According to r²SCAN, La5V2O12 (space group C2/m) (spins ferromagnetic) (remark: doubtful) has an electron effective mass of 2.61 electron masses.
According to TASK, trigonal Se1 Sn1 Te2 Zn2 (space group P3m1) has an electron effective mass of 0.55 electron masses.
At the rVV10 level, triclinic C<sub>20</sub>H<sub>10</sub>N<sub>2</sub> (space group P-1) (at 4 GPa) (remark: doubtful: the cell isn't fully relaxed) shows an electron effective mass of 2.10 electron masses.
According to HSE06+D3(BJ), triclinic C<sub>18</sub>H<sub>14</sub>O<sub>2</sub>Se<sub>2</sub> (space group P-1) (+1.5% biaxial strain in the (010) plane, other dimensions held) has an electron effective mass of 1.24 electron masses.